DFT results

When the dissociative attachment process e + CH2ClI → H⁻ + CHClI in the gas phase is calculated with r2SCAN-D4//ωB97X-D3(BJ) (remark: not checked against measurements), the thermochemical threshold at 0 K is 3.15 eV.
We ran ωB97M-V//ωB97X-D3(BJ) on the dissociative (e,2e) reaction of gas-phase SnBr3I leading to neutral SnBr3 and the I⁺ ion (remark: not checked against measurements) and found that its thermochemical threshold at 0 K is 12.59 eV.
When the gas-phase dissociative electron attachment e⁻ + Rh(MeCp)(C4H6) → Rh(MeCp)⁻ + 1,3-C4H6 (ligand: butadiene) is calculated with r2SCAN-D4//ωB97X-D3(BJ) (remark: not checked against measurements), the thermochemical threshold at 0 K is 2.80 eV.
When the gas-phase dissociative electron attachment e⁻ + GeHF2Cl → GeHF2⁻ + Cl is calculated with PBE0-D3(BJ)//ωB97X-D3(BJ) (remark: not checked against measurements), the thermochemical threshold at 0 K is 1.51 eV.
When the gas-phase ion-pair formation e⁻ + nOctSH → CH3CH2CH2CH2CH2CH2CH2CHSH⁺ + H⁻ + e⁻ (parent molecule: 1-octanethiol) is calculated with r2SCAN-D4//ωB97X-D3(BJ) (remark: not checked against measurements), the thermochemical threshold at 0 K is 9.74 eV.
When the gas-phase dissociative ionization e⁻ + Al(EtCp)Me → Al(EtCp)⁺ + CH3 + 2 e⁻ is calculated with r2SCAN-D4//ωB97X-D3(BJ) (remark: not checked against measurements), the thermochemical threshold at 0 K is 8.30 eV.
When the gas-phase dissociative electron attachment e⁻ + ScCl3(SMe2) → ScCl3⁻ + Me2S is calculated with ωB97M-V//ωB97X-D3(BJ) (remark: not checked against measurements), the thermochemical threshold at 0 K is -0.60 eV.
When the gas-phase dissociative electron attachment e⁻ + SnMe2(NMe2) → SnMe(NMe2) + CH3⁻ is calculated with B2GP-PLYP-D3(BJ)//ωB97X-D3(BJ) (remark: not checked against measurements), the thermochemical threshold at 0 K is 1.16 eV.
When the reaction SnF3Br(g) + e⁻ → SnF2Br⁻(g) + F(g) is calculated with CCSD(T)//ωB97X-D3(BJ) (remark: not checked against measurements), the thermochemical threshold at 0 K is 0.55 eV.
When the dissociative attachment process e + SiCl(NCO) → Cl⁻ + Si(NCO) in the gas phase is calculated with ωB97M-V//ωB97X-D3(BJ) (remark: not checked against measurements), the thermochemical threshold at 0 K is 0.94 eV.
We ran CCSD(T)//ωB97X-D3(BJ) on the gas-phase electron–HNSi collision process yielding the SiN⁺ fragment ion, a neutral H atom and 2 free electrons (parent molecule: iminosilylene) (remark: not checked against measurements) and found that its thermochemical threshold at 0 K is 15.49 eV.
We ran ωB97M-V//ωB97X-D3(BJ) on the gas-phase electron-impact dissociative ionization Al(NCO)2 + e⁻ → NCO⁺ + Al(NCO) + 2e⁻ (remark: not checked against measurements) and found that its thermochemical threshold at 0 K is 14.69 eV.